Computed values

| Compound | Symmetry | Case | Functional | Remark | Result |
|---|---|---|---|---|---|
| CdGaSbSe | R3m | (11-20) surface, 19.4 Å film | PBEsol | - | electron affinity (EA) 4.23 eV |
| tetragonal TiPd2 | I4/mmm | - | MS0 | - | DOS within ~0.4 eV of EF 0.606 states/eV per atom |
| Ni2AuSn4 | R-3m | Li substituting for Au, 1 in 4 | r²SCAN | - | lattice parameter along the a axis 4.226 Å; c-axis lattice parameter 26.68 Å; mean distance between the dopant and its 8 nearest neighbours 2.813 Å; relative change in mean atomic volume -0.201 % |
| triclinic TiVO4 | P-1 | substitutional nitrogen impurity at the oxygen site (N(O)) (site 3 of 4), 1-in-24 replacement | r²SCAN | - | lattice parameter along the a axis 3.731 Å; b 6.345 Å; c-axis lattice parameter 6.446 Å; mean distance between the dopant and its 4 nearest neighbours 2.060 Å; relative change in mean atomic volume -0.365 % |
| tetragonal Ni2AgAl3 | P4/mmm | - | rev-vdW-DF2 | doubtful: it includes the strain energy of another functional's geometry | enthalpy of formation -0.47 eV per atom |
| cubic Ti6Ga2C | Fm-3m | - | PBEsol | - | lattice parameter along the a axis 8.102 Å |
| monoclinic AlBiSe | P21/m | free-standing 2D crystal, 2 monolayers | GAM | - | IP 4.15 eV |
| orthorhombic Hf3ZnO | Cmcm | - | PBEsol | - | isotropic aggregate VS 2.570 km/s; elastic Debye temperature θD 339.0 K |
| GaAlAsSb | P-4m2 | - | HSE06 | - | theoretical widest gap in the density of states around EF 1.200 eV; theoretical energy gap between occupied and unoccupied states 1.200 eV |
| trigonal ordered NbMoS3.5Se0.5 | P3m1 | neutral missing sulfur atom (v(S)) (site 6 of 7), 36-atom supercell | HSE06+D3(BJ) | - | DOS within ~0.4 eV of EF 0.307 states/eV per atom |
| KRhSe2 | P-3m1 | (10-10) surface, 6.6 Å film | HISS+SOC | - | theoretical band gap 1.27 eV |
| Sc4Pd2AgIn | R-3m | (10-10) surface, 4.1 Å film | r²SCAN | - | work function Φ 3.32 eV |
| SrLaRh2N2 | P-4m2 | C substituting for N, 1 in 8 | mBEEF | - | DOS within ~0.4 eV of EF 0.336 states/eV per atom |
| PtAg3 | - | (11-20) slab, thickness ≈ 8 Å, indexed as {110} in the underlying cubic cell, Mg substituted for the outermost Ag | PBEsol | doubtful | DOS within ~0.2 eV of EF 0.437 states/eV per atom |
| orthorhombic Mn6Ga5Al | Cmmm | - | PET-OMat-S (machine-learned potential) | - | K0 100 GPa |
| hexagonal Ca3Sn (10-11) surface | P63/m | d_slab = 12.4 Å | vdW-DF3-opt1 | - | work function Φ 3.34 eV |
| rhombohedral magnesium zirconate (MgZrO3) | R-3 | (11-20) slab, d_slab = 5.3 Å | HISS | - | IP 8.45 eV |
| MgCdHg2S4 | I-42m | - | HSE06 | - | hole effective mass (harmonic mean over directions) 0.371 m0 |
| Hf3Zr3CoSb2 | P-62m | Sc substituting for Hf, 16.7% Sc | PBEsol+DMFT | - | highest long-lived on-site d-electron moment in the paramagnetic (PM) phase 0.150 Bohr magnetons; largest instantaneous d-electron local moment 1.448 Bohr magnetons |
| tetragonal Ti4WGe3 (101) surface | I4/mcm | d_slab = 6.8 Å | PBEsol | - | theoretical band gap 0.00 eV |
| monoclinic ordered W0.5Mo0.5S0.5Se1.5 | P21/m | - | rVV10 | without LO-TO splitting | highest-frequency Γ mode without LO–TO splitting 385 1/cm |
| orthorhombic LaCu2SnSb | Cmme | substitutional palladium impurity at the copper site (Pd(Cu)) (5-fold site), 1-in-12 replacement | PBEsol | - | substitution energy E_sub -0.95 eV |
| tetragonal RhCo | P4/mmm | - | r²SCAN | - | enthalpy of formation 0.01 eV per atom |
| Mo4AlS8 | I-4m2 | (001) surface, 4.8 Å film | LDA | doubtful: it includes the strain energy of another functional's geometry | surface energy σ 0.75 J/m2 |
| tetragonal NbPd (110) surface | P4/mmm | d_slab = 9.8 Å | PBEsol+DMFT | - | highest long-lived on-site d-electron moment in the paramagnetic (PM) phase 0.323 Bohr magnetons; largest instantaneous d-electron local moment 1.835 Bohr magnetons; quasiparticle mass enhancement 1/Z 1.172 |
| rhombohedral Ba6PtAu2Zn | R3 | neutral missing barium atom (v(Ba)) (site 1 of 2), 30-atom supercell | HSE06 | - | DOS within ~0.4 eV of EF 0.640 states/eV per atom |
| tetragonal AgAl2Te4 | P-42m | neutral missing silver atom (v(Ag)), 28-atom supercell, referenced to the pure elements | PBEsol | - | formation energy E_f -0.17 eV |
| trigonal Na2ThP2 | P-3m1 | substitutional arsenic impurity at the phosphorus site (As(P)), 1-in-18 replacement | HSE06 | - | theoretical widest gap in the density of states around EF 2.005 eV; theoretical energy gap between occupied and unoccupied states 2.005 eV |
| tetragonal BaSr3Sb2O | I4mm | - | rSCAN | - | enthalpy of formation -1.83 eV per atom |
| BaSi2-type strontium digermanide | - | substitutional lanthanum impurity at the strontium site (La(Sr)) (9-fold site), 1-in-8 replacement | PBEsol | doubtful | substitution energy E_sub -0.21 eV |
| trigonal Ta5NbC3 | P3m1 | substitutional tungsten impurity at the tantalum site (W(Ta)) (site 4 of 5), 1-in-20 replacement | mBEEF | - | DOS within ~0.4 eV of EF 0.295 states/eV per atom |
| HgAsP | P3m1 | - | HSE06+D3(BJ) | - | theoretical widest gap in the density of states around EF 0.792 eV; theoretical energy gap between occupied and unoccupied states 0.792 eV |